DFT results

Crystal & Symmetry & Case & Method & Surface energy [J/m²] \\
\hline
ordered Cd₀.₅Hg₀.₅S & P3m1, No. 156 & (112̄0) surface plane, 6.3 Å film & PBE+D3(BJ) & 0.5 \\
NaLaTi₂O₆ & I4̄2m, No. 121 & (100) surface plane, 5.5 Å film & PBE & 0.7 \\